First-principles data

GaAlAs2 (P-4m2) with Zn on 6.25% of the Al sites (6.8×10²⁰ cm⁻³), ordered alloy, periodic array of neutral dopants, at the undoped r2SCAN lattice, no spin-orbit coupling / HSE06 on r²SCAN geometries (remark: not checked against measurements) / Ec(Γ) − E_CBM in the undoped host: 0.051 eV / change in Γ-valley energy upon doping, measured from the conduction band edge: -0.004 eV / height of the conduction valley at 0.94 of the Γ-to-M distance above the conduction band minimum in the pristine host: 0.254 eV / change upon doping in the energy offset from the CBM of the conduction valley at fractional position 0.94 on the path from Γ to M: 0.024 eV
cyclo[C(CH2CH3)(SiCl2)CHCHCHCH]* decomposition to adsorbed ethylcyclopentadienyl and SiCl2* over Co/Si-terminated CoSi2(110) / harmonic transition-state theory on rev-vdW-DF2 (remark: this method missed its lab check on barriers) / log10 k_fwd (s⁻¹) at 200 °C: 6.2 / log10 k_fwd (s⁻¹) at 300 °C: 7.6 / log10 k_fwd (s⁻¹) at 400 °C: 8.5 / log₁₀(k_−1/s⁻¹), reverse step, per site with θ = 1 for each reacting adsorbate, T = 300 °C: 6.2
a-InGaZnO (In:Ga:Zn = 3:2:1), O atom (bonded to 1 In and 2 Ga; 3.54 Å from the defect) at interstitial H (charge -1; as a hydroxyl; nearest metals Ga at 2.3 Å, Zn at 2.6 Å, In at 2.7 Å, Ga at 2.7 Å and Ga at 3.0 Å) / r²SCAN (remark: not checked against measurements; a learned potential made the glass; it may ionize in a larger cell; metals trap two of the electrons, and in HSE06 such forms are almost never as stable as charge +1; without the cell's charged background, about 0.2 eV higher per unit of positive charge; with the core hole its sign may differ) / initial-state O 1s binding energy relative to the average for oxygen in the defect-free film: 0.21 eV / ΔEB(O 1s, initial state) with respect to the same site in the defect-free cell: 0.33 eV
elemental silicon (Si), Se–N complex (Se(Si)–N(Si)), minimum-energy configuration at every charge state / HSE06 / formation energy change ΔE_form of the defect in charge state 0 for a -1.5% hydrostatic change in cell volume: -173 meV / formation energy change ΔE_form of the defect in charge state 0 for a +1.5% hydrostatic change in cell volume: 162 meV / E_form(ε = -1%) − E_form(ε = 0), uniaxial σ ∥ [110], q = 0, lowest-energy orientation: -146 meV / E_form(ε = +1%) − E_form(ε = 0), uniaxial σ ∥ [110], q = 0, lowest-energy orientation: -7 meV
zinc monoselenide (ZnSe), Bi-on-Zn substitution / HSE06 / FWHM at 300 K of the luminescence from hole capture by a centre of charge 0: 0.41 eV
amorphous GeS2, one Xe atom, at one cell's bottleneck, centred 2.1 Å from the nearest atom of the undisturbed glass, closest contact Xe to S 3.35 Å, at the transition state / r²SCAN+rVV10 (remark: a learned potential made the glass; bonds of the glass change; the top is approximate, as no saddle converged) / xenon partial charge from Bader analysis: 0.02 e / max. glass-atom displacement: 1.43 Å / strain energy E_strain of the host glass: 0.73 eV / residual strain energy after gas removal: 0.05 eV
ruthenium monosilicide (RuSi) in Pm-3m, cubic, Hf diffusion via vacancies, Si-site substitutional–vacancy pair, vacancy also on the Si site / r²SCAN (remark: not checked against measurements; activation energies built on it missed their lab check) / Em (3D): 4.09 eV / maximum saddle-point energy of the dopant-moving jumps, with the lowest dopant–vacancy pair as zero: 4.09 eV
AlN (wurtzite), O content 6.25% of anion sites, compensating cation vacancies 2.08% of cation sites, (0001) film at -1% biaxial strain, Al47N45O3 cell, lowest unconstrained path found for polarization reversal in 48 formula units / HSE06 on r²SCAN+rVV10 geometries / calculated band gap (at the transition state): 4.82 eV
(101) surface of α-cristobalite SiO2 with 4.9 Q³ silanols/nm², band of the O-H stretch of OH bonded to Si (one mode per cell) at the reacting site after the step O-Ru(C5H5)* + H2O → O-Ru(OH)* + CpH (earlier: RuCp2 binds at O-H and loses Cp as CpH), lateral cell size 1.6 nm² / r²SCAN+rVV10 (remark: not checked against measurements; the product may have lower forms) / infrared intensity per cell for polarization perpendicular to the surface: 16 km/mol
amorphous In-Ga-Zn oxide (In:Ga:Zn = 5:1:6), O atom (neighbours Zn at 1.90 Å (which has 4 O), In at 2.13 Å (6 O), In at 2.17 Å (6 O), In at 2.40 Å (6 O)), defect-free, quenched sample 7 / LAK ΔSCF on r²SCAN geometries (remark: not checked against measurements; a learned potential made the glass) / O 1s binding energy relative to the average for oxygen in the defect-free film: -0.17 eV
product complex of the gas-phase abstraction Sb(N(CH3)2)3 + O → Sb(CH3NCH2)(N(CH3)2)2 + OH, S = 1 / PBE0-D3(BJ)//ωB97X-D3(BJ) (remark: not checked against measurements) / ΔH(298 K) relative to separated reactants: -219.8 kJ/mol
cubic Y2O3 in Ia-3, Zr on Y's site next to interstitial O, charge -1, C1 symmetry, local vibrational mode: the 3rd highest of 3, mostly of atoms other than the defect's O / r²SCAN (remark: may lie within the host's longitudinal optical band) / modal KE fraction (O neighbor, 2.64 Å from defect O): 0.14 / modal KE fraction (O neighbor, 2.50 Å from defect O): 0.10 / kinetic energy fraction of the mode localized on an O atom near the defect: 0.07 / modal KE fraction (O neighbor, 2.53 Å from defect O): 0.04 / modal KE fraction (O neighbor, 2.58 Å from defect O): 0.04 / modal KE fraction (O neighbor, 2.71 Å from defect O): 0.04
gallium monoarsenide (GaAs), vacancy–As complex (V(Ga)–As(Ga)), charge -2, spin 1/2, about Cs symmetry, nucleus: Ga with 4 As at 2.45 to 2.46 Å, 6.11 Å from the atom with the most spin, mean of 2 alike / DD-PBE0 on HSE06 geometries / Voronoi spin population of the atom: 0.009 electrons
β-Si3N4(0001) covered with NH2 (6.0 nm⁻²) and NH (6.0 nm⁻²), band of the antisymmetric Si-N stretch of N bonded to Hf and two Si (one mode per cell) at the reacting site after the step N-HfCl(NH2)2* + NH3 → N-Hf(NH2)3* + HCl (earlier: HfCl4 binds at N-H and loses Cl as HCl, then NH3 replaces the grafted group's Cl with NH2, releasing HCl (twice)), lateral cell size 1.5 nm² / GGA-PBEsol (remark: not checked against measurements; the product may have lower forms; rough, from few k-points) / total in-plane IR intensity per cell (both components added): 870 km/mol
hexagonal lanthanum sesquioxide in P-3m1, trigonal, vacancy–N complex (V(O)–N(O)), charge 0, spin 1/2, on the O site with 6 La at a mean 2.73 Å and the O site with 4 La at a mean 2.39 Å, about Cs symmetry, nucleus: La with 6 O at 2.30 to 2.73 Å, with the most spin / HSE06 (remark: the isotropic part lacks core polarization) / isotropic hyperfine constant a_iso of ¹³⁹La: 140 MHz / lanthanum-139 axial hyperfine parameter b (with A∥ = a + 2b): 23.5 MHz
antipolar Pbca phase of HfO2 with Be substituted on 3.12% of the cation sites and 1.56% of the O sites vacant for charge compensation, film constrained in plane to the (001) net of the polar phase, biaxially strained by -2%, own lowest-energy orientation, alloy modeled by one Hf31BeO63 SQS / GGA-PBEsol (remark: not checked against measurements) / film energy relative to the polar orthorhombic phase (Pca2_1) film: -34.3 meV per formula unit
amorphous oxide of In and Zn in the atomic ratio 1:1, O atom (bonded to 1 In and 2 Zn; to 2 In and 2 Zn without the defect; 3.62 Å from the defect) at interstitial H (charge -1; as H on metal; nearest metals In at 1.9 Å, Zn at 2.0 Å, In at 2.2 Å, In at 3.0 Å and In at 3.4 Å) / r²SCAN (remark: such values missed their lab check; a learned potential made the glass; usually not the lowest form at this charge; includes a lasting rearrangement of the glass) / ¹⁷O quadrupolar coupling constant C_Q: -2.17 MHz / asymmetry parameter η of the electric field gradient tensor: 0.79
AlH(acac)* → AlH* + acac* on Pt(111), acac: acetylacetonate / optB88-vdW//rev-vdW-DF2 (remark: the same calculation in rev-vdW-DF2 missed its lab check; a pose with a barely broken bond is lower; DFT didn't follow the whole path) / activation barrier relative to the adsorbed reactant: 1.43 eV
amorphous-phase GaF3, reaction Ga(NH3)2* + 3 F* → Ga vacancy + GaF3(NH3)2(g) at a top Ga atom (originally bonded to 5 F), lateral cell area of 1.39 nm² / rev-vdW-DF2//r²SCAN+rVV10 (remark: not checked against measurements; one site of one small amorphous model) / energy change on desorption of the etch product: 3.20 eV
tetragonal SrTiO3 in I4/mcm, Ni on Ti's site, charge -1, spin 1/2, about C1 symmetry, nucleus: O with 1 Ti at 1.91 Å, 1 Ni at 1.94 Å and 4 Sr at 2.66 to 2.79 Å, 1.94 Å from the atom with the most spin / DD-PBE0 on HSE06 geometries (remark: some of the distortion may be the host's own) / ¹⁷O isotropic hyperfine coupling constant: -13.3 MHz / electron–nuclear dipolar coupling constant T for ¹⁷O (A∥ = A_iso + 2T): 0.41 MHz / ¹⁷O quadrupole coupling constant: -4.77 MHz / Voronoi spin population of the atom: -0.008 electrons
ZnO (P63mc) with Pb on 6.25% of the Zn sites (2.6×10²¹ cm⁻³), periodic array of neutral dopants, at the undoped r2SCAN lattice, no spin-orbit coupling / LAK on r²SCAN geometries (remark: not checked against measurements; one dopant per cell can't show mixed charge states) / number of free charge carriers in the host bands per impurity atom: 0.00
Al-site-doped AlN (P63mc, [Ga]/([Ga]+[Al]) = 2.78%, N_Ga = 1.3×10²¹ cm⁻³), regularly spaced neutral dopants, constrained to the pristine r2SCAN cell, no SO coupling / TASK on r²SCAN geometries (remark: not checked against measurements) / calculated host bandgap before doping: 5.876 eV / calculated minimum filled-to-empty band gap E_gap of the doped material across the Brillouin-zone sampling points: 5.769 eV
bixbyite In2O3 exposing an adsorbate-free (111) plane, surface In atom (bonded to 5 O, and to Cl of the adsorbate; 0.9 Å below the adsorbate-free surface's top heavy atom; one of 2 alike) beside reacted TiCl4 (split into Cl3Ti (on In and O) and Cl (on In)), adsorbed at an areal density of 0.56/nm² / r²SCAN ΔSCF on r²SCAN+rVV10 geometries (remark: its lab check passed, but had no case like this; other products may be lower) / EB(In 3d5/2) − EB(substrate In 3d5/2): 0.32 eV / initial-state component of the In 3d5/2 binding energy shift with respect to the substrate line: 0.24 eV / In 3d5/2 XPS shift due to final-state effects, measured from the substrate's own peak: 0.08 eV
As substituting for In near the interface of HfO2 with In-terminated InAs(001), HfO2 on the lower cation-terminated (001) side of InAs, interface 2, site 0.9 Å into the InAs with a coordination shell of 2 As and 2 O / HSE06 (remark: one site in one model) / total spin moment in charge state 0: 0.00 Bohr magnetons / length of the shortest bond formed by the As atom, with O, charge state 0: 1.762 Å / IAO atomic charge of As for the defect in charge state 0: 0.61 e
titanium(III) nitride (TiN) in Fm-3m, cubic, open step along [11-2] on the Ti-terminated (111) surface, monolayer-high unreconstructed step from the (375) vicinal surface, terrace width 7.4 Å, second most stable edge termination in PBEsol for μ midway between the elemental limits, lowest-coordinated edge atom Ti (CN 2), stoichiometric / GGA-PBEsol (remark: such dipoles came out smaller than the few measured ones) / step-induced dipole moment μ per edge repeat (μ > 0 lowers the work function): 1.011 D
polar orthorhombic ZrO2 (Pca2₁) with N on 3.12% of anion sites, charge-compensated by vacancies on 1.56% of O sites, epitaxially matched to polar-phase (111) at 0% in-plane biaxial strain, oriented to minimize its own energy, Zr32O61N2 cell / GGA-PBEsol (remark: not checked against measurements) / calculated band gap (counting any defect levels): 3.29 eV
reaction Ir(hfac)(CO)2* → Ir(hfac)(CO)* + CO* on Ir(100), hfac: hexafluoroacetylacetonate / rev-vdW-DF2 (remark: this method missed its lab check; the barrier may be too low, as DFT didn't follow the whole path; it probably has a faster way to split) / activation barrier relative to the adsorbed reactant: 0.15 eV / apparent activation barrier, referenced to the gas-phase reactant: -3.37 eV
α-SnO in P4/nmm, Si on O's site / DD-RSH-CAM (remark: an unsure finite-size correction; a charge may not be stable; the host's gap may be too wide; this method missed its lab check) / trap level Et − Ev (0/2-): 0.36 eV
dinickel silicide (Ni2Si) in Pnma, orthorhombic, vacancy–O complex (V(Si)–O(i)) / GGA-PBEsol (remark: not checked against measurements) / formation energy relative to the most stable O site in the extreme Ni-rich limit, where a native defect has zero formation energy: 0.00 eV / formation energy relative to the most stable O site in the extreme Si-rich limit, where a native defect has zero formation energy: 2.90 eV / formation energy relative to the most stable O site, at the midpoint of the chemical potential range: 1.27 eV
amorphous oxide of In and Ga in the atomic ratio 2:1, O atom (bonded to 1 In and 2 Ga; 2.96 Å from the defect) at interstitial H (charge -1; as a hydroxyl; nearest metals Ga at 2.4 Å, In at 2.7 Å, In at 2.8 Å, Ga at 2.8 Å and In at 3.0 Å) / r²SCAN (remark: not checked against measurements; a learned potential made the glass; it may ionize in a larger cell; metals trap two of the electrons, and in HSE06 such forms are almost never as stable as charge +1; without the cell's charged background, about 0.2 eV higher per unit of positive charge; with the core hole its sign may differ) / initial-state O 1s binding energy relative to the average for oxygen in the defect-free film: -0.23 eV / ΔEB(O 1s, initial state) with respect to the same site in the defect-free cell: -0.11 eV
V at the Σ11 (113)[1-10] symmetric tilt grain boundary of fcc Rh, solute swapped for a Rh atom 2.3 Å from the plane of the boundary, one per 0.84 nm² of boundary area / r²SCAN (remark: this method missed its lab check) / segregation energy from substitutional solution in bulk rhodium (negative when the solute is bound): 0.02 eV
Ru2Al3 in I4/mmm, tetragonal, Ar interstitial migration, fast-diffusion direction, parallel to the (001) plane / r²SCAN+rVV10 + harmonic transition-state theory on rescaled r²SCAN geometries and vibrations (remark: not checked against measurements; the small cell strains the interstitial, raising its energy; the small cell strains the saddle, raising its energy; a lower path may have been missed; most of the impurity would be trapped at vacancies, so a measured diffusivity would be lower) / log10 of the diffusion coefficient in m²/s at 100 °C: -16.8 / log10 of the diffusion coefficient in m²/s at 400 °C: -12.3 / log10 of the diffusion coefficient in m²/s at 800 °C: -10.2 / activation energy for diffusion from the Arrhenius slope at 400 °C: 0.74 eV / log10 D0 (D0 in m²/s, T = 400 °C): -6.7